Calculated properties

Within HSE06, C on N's site next to Ca on Al's site in wurtzite AlN (P63mc) (charge -1, spin 1/2, about C3v symmetry, nucleus: Al with 4 N at 1.90 to 1.93 Å, 2.67 Å from the atom with the most spin) is found to have a ²⁷Al quadrupolar coupling constant of 4.13 MHz, a η_EFG of 0.00, a Voronoi spin population of the atom of 0.012 electrons, a Ns↑ − Ns↓ in the atom's PAW sphere of -0.001 electrons, a p-orbital spin population in the atom's PAW sphere of -0.002 electrons and a d-orbital spin population in the atom's PAW sphere of 0.003 electrons.
Within rev-vdW-DF2 + harmonic transition-state theory, outward diffusion of S at the stepped Ru(10-15) surface (1.0 S atoms/nm², from its most stable site up to 2.15 Å deep to that on the surface) (remark: not checked against measurements; a host atom moved far off its site; metastable, as a structure with a displaced host atom lies lower; the saddle leads to a state with a displaced host atom) is found to have a log10 k (k in s⁻¹) at 200 °C of 5.2, a log10 k (k in s⁻¹) at 300 °C of 6.5 and a log10 k (k in s⁻¹) at 400 °C of 7.5.
Within r2SCAN, an O atom (bonded to 2 Ga and 1 Zn; 3.63 Å from the defect) at an O vacancy (charge 0; the missing O was bonded to 2 Ga and 1 Zn; nearest metals Ga at 1.5 Å, Ga at 1.7 Å, Zn at 2.6 Å, Zn at 3.2 Å and Ga at 3.6 Å) in amorphous Ga-Zn oxide (Ga:Zn = 2:1) (remark: such values missed their lab check; a learned potential made the glass) is found to have a ¹⁷O C_Q of 5.74 MHz and a quadrupolar asymmetry of 0.15.
V_Ga near the interface of pseudomorphic Al₀.₅Ga₀.₅N on GaN(0001) (3.5 Å into the Al0.5Ga0.5N from interface 2, the N face, (000-1), of GaN against Al0.5Ga0.5N, at a site bonded to 4 N) was studied in r2SCAN (remark: one site in one model; one charge is only metastable; the defect moves or rebonds away from this site; a broken-symmetry spin state; the same calculation in HSE06 missed its lab check), where its (+2/+1) charge transition level above the VBM of GaN equals -0.79 eV.
One Cl atom captured by the N monovacancy in Ti₂CN (I4₁/amd) was studied in RPBE on rescaled r2SCAN geometries (remark: not checked against measurements; the lowest interstitial has a host atom off its site, which may take a high barrier to reach; in the undisturbed crystal it would dissolve less, bind to vacancies much more strongly and perhaps move faster; the small cell strains the interstitial, raising its energy), where its base-10 logarithm of the number of vacancies per host atom needed to bind half of the chlorine atoms at 100 °C equals -71.3, its base-10 logarithm of the number of vacancies per host atom needed to bind half of the chlorine atoms at 400 °C equals -39.4 and its base-10 logarithm of the number of vacancies per host atom needed to bind half of the chlorine atoms at 800 °C equals -24.5.
Within a mean-field microkinetic model on RPBE//rev-vdW-DF2 (worse than guessing on published processes), the thermal ALD cycle TiCl₄ → purge → (CH₃)₃CNH₂ → purge for TiN on the N/Ti-terminated (100) surface of TiN (doses: 10 Pa for 2 s then 100 Pa for 10 s, with 5 s purges) (remark: this model missed its lab check; the model lacks some of a nitride's states, so a lack of growth may be false; no growth of TiN; that may be false, as this functional puts deposition too far uphill) is found to have a net N growth per cycle at 100 °C of 0.00 atoms/nm², a net Ti growth per cycle at 100 °C of 0.00 atoms/nm², a net N growth per cycle at 200 °C of 0.00 atoms/nm², a net Ti growth per cycle at 200 °C of 0.00 atoms/nm², a net N growth per cycle at 300 °C of 0.00 atoms/nm² and a net Ti growth per cycle at 300 °C of 0.00 atoms/nm².
A surface Ta atom (bonded to 3 N, and to O of the adsorbate; 0.1 Å above the adsorbate-free surface's top heavy atom) beside adsorbed atomic O on TaN(100) (cubic, clean, distorted) (coverage 0.65 per nm²) was studied in RPBE ΔSCF on r2SCAN+rVV10 geometries (remark: its lab check passed, but had no case like this; the thin slab distorts; the surface is metastable, as it has a lower form; a lower magnetic state wasn't used; the slab is probably too thin, so it may be 0.4 eV off; a bond of the surface opens), where its Ta 4f7/2 binding energy shift relative to the substrate peak equals 0.13 eV.
A defect pair of a Sc substitutional on Hf and a F substitutional on O in monoclinic HfO₂ (P2₁/c) (charge -1, spin 1/2, on the O site with 3 Hf at a mean 2.08 Å, about C1 symmetry, nucleus: Hf with 6 O at 2.07 to 2.28 Å and 1 F at 2.19 Å, with the most spin) was studied in r2SCAN on HSE06 geometries, where its Voronoi spin population of the atom equals 0.257 electrons.